{"formula": "La1 Pt1 Sn1", "sg": "#157", "case": "V_Pt⁰ (next to 3 La and 6 Sn), 27-site supercell", "xc": "HSE", "density of electronic states g(E) within roughly 0.4 eV on either side of the Fermi level [states/eV per atom]": 0.338}
{"formula": "Al1 B1 Ni3 Y1", "sg": "#191", "case": "V_Y⁰ (next to 6 Al, 12 Ni and 2 Y), 36-site supercell", "xc": "GGA-PBEsol", "density of electronic states g(E) within roughly 0.4 eV on either side of the Fermi level [states/eV per atom]": 0.519}
{"formula": "Ga2 Nb1 V2", "sg": "#127", "xc": "HSE", "density of electronic states g(E) within roughly 0.4 eV on either side of the Fermi level [states/eV per atom]": 0.393}
{"formula": "W2Re2SSe7", "sg": "P1", "case": "neutral F interstitial, 24-atom cell", "xc": "mTASK", "density of electronic states g(E) within roughly 0.4 eV on either side of the Fermi level [states/eV per atom]": 0.279}
{"formula": "Au1 Ga1 Sc1", "sg": "#189", "xc": "r²SCAN", "density of electronic states g(E) within roughly 0.4 eV on either side of the Fermi level [states/eV per atom]": 0.291}
{"formula": "Ag4 Mg1 Y3", "sg": "#123", "case": "V_Ag⁰, 32-site supercell", "xc": "r2SCAN+SOC", "density of electronic states g(E) within roughly 0.4 eV on either side of the Fermi level [states/eV per atom]": 0.699}
{"formula": "ordered Mg1.5Zn1.5La", "sg": "#160", "xc": "HSE", "density of electronic states g(E) within roughly 0.4 eV on either side of the Fermi level [states/eV per atom]": 0.356}
{"formula": "MgTa3Fe8", "sg": "P3m1", "case": "neutral Ta vacancy (next to 12 Fe, 1 Mg and 3 Ta), 36-atom cell", "xc": "GGA-PBEsol", "remark": "doubtful: the cells may be in different spin or electronic states, so their differences needn't come from the stated change", "density of electronic states g(E) within roughly 0.4 eV on either side of the Fermi level [states/eV per atom]": 1.083, "degree of spin polarisation around E_F [%]": -2.77, "total spin magnetic moment of the cell [Bohr magnetons]": 26.78, "largest atomic spin magnetic moment [Bohr magnetons]": 1.473}
{"formula": "Cr3 Nb2 Si1", "sg": "#194", "case": "Ge_Si, 1/6 substitution", "xc": "r²SCAN", "density of electronic states g(E) within roughly 0.4 eV on either side of the Fermi level [states/eV per atom]": 0.517}
{"formula": "TaRu3IrCo3", "sg": "P-4m2", "case": "neutral Co vacancy (next to 4 Co, 4 Ir and 4 Ru), 32-atom cell", "xc": "r2SCAN+rVV10", "density of electronic states g(E) within roughly 0.4 eV on either side of the Fermi level [states/eV per atom]": 1.086}
{"formula": "Ga1 Rh6 Sc5", "sg": "#71", "xc": "r2SCAN+SOC", "density of electronic states g(E) within roughly 0.4 eV on either side of the Fermi level [states/eV per atom]": 0.302}
{"formula": "C3 N1 S4 Y8", "sg": "#166", "case": "Te_S (site 2 of 2), 1/8 substitution", "xc": "GGA-PBEsol", "density of electronic states g(E) within roughly 0.4 eV on either side of the Fermi level [states/eV per atom]": 0.152}
{"formula": "1T-ZrTe2", "sg": "#164", "case": "Fe_Zr, 1/9 substitution", "xc": "HSE", "density of electronic states g(E) within roughly 0.4 eV on either side of the Fermi level [states/eV per atom]": 0.198, "degree of spin polarisation around E_F [%]": 17.15, "total spin magnetic moment of the cell [Bohr magnetons]": 4.811, "largest atomic spin magnetic moment [Bohr magnetons]": 3.818}
{"formula": "Hf2 Pt9 Zn1", "sg": "#123", "case": "Zr_Hf, 1/8 substitution", "xc": "r2SCAN+D3(BJ)-ATM+SOC", "density of electronic states g(E) within roughly 0.4 eV on either side of the Fermi level [states/eV per atom]": 0.496}
{"formula": "B1 Rh2", "sg": "#62", "xc": "HSE", "density of electronic states g(E) within roughly 0.4 eV on either side of the Fermi level [states/eV per atom]": 0.513}
{"formula": "Au2 In1", "sg": "#36", "case": "Cd_In, 1/12 substitution", "xc": "r²SCAN", "density of electronic states g(E) within roughly 0.4 eV on either side of the Fermi level [states/eV per atom]": 0.288}
{"formula": "Al6 Ba1 Pt1", "sg": "#123", "case": "V_Pt⁰, 32-site supercell", "xc": "r²SCAN", "density of electronic states g(E) within roughly 0.4 eV on either side of the Fermi level [states/eV per atom]": 0.295}
{"formula": "Al6 As4 Ga1 P3", "sg": "#2", "case": "P_As⁰ (next to 5 Al and 1 Ga), 28-site supercell", "xc": "HSE", "density of electronic states g(E) within roughly 0.4 eV on either side of the Fermi level [states/eV per atom]": 0.293}
{"formula": "Al6 Co5 Fe1", "sg": "#65", "case": "Al_Co⁰ (site 3 of 3), 36-site supercell", "xc": "HSE", "density of electronic states g(E) within roughly 0.4 eV on either side of the Fermi level [states/eV per atom]": 0.167}
{"formula": "C8 Ge4 Hf15 Ti1 Zn4", "sg": "#156", "xc": "AM05", "density of electronic states g(E) within roughly 0.4 eV on either side of the Fermi level [states/eV per atom]": 0.447}
{"formula": "TiCuAl2", "sg": "P4/mmm", "xc": "r²SCAN", "remark": "doubtful: the average over energy may be far from the value at the Fermi level itself, and can even change the other way", "density of electronic states g(E) within roughly 0.4 eV on either side of the Fermi level [states/eV per atom]": 0.438}
{"formula": "Au3 Pd1 Zr2", "sg": "#99", "case": "Li_Pd, 1/4 substitution", "xc": "r²SCAN", "density of electronic states g(E) within roughly 0.4 eV on either side of the Fermi level [states/eV per atom]": 0.419}
{"formula": "Pd3 V13", "sg": "#38", "case": "Vac_V⁰ (site 2 of 7), 32-site supercell", "xc": "vdW-DF3-opt1", "density of electronic states g(E) within roughly 0.4 eV on either side of the Fermi level [states/eV per atom]": 1.092}
{"formula": "Fe3 O12 Ru1 Sr4", "sg": "#123", "case": "O_i⁰, 40-site supercell", "xc": "r²SCAN", "remark": "doubtful", "density of electronic states g(E) within roughly 0.4 eV on either side of the Fermi level [states/eV per atom]": 0.181, "total spin magnetic moment of the cell [Bohr magnetons]": 29.96}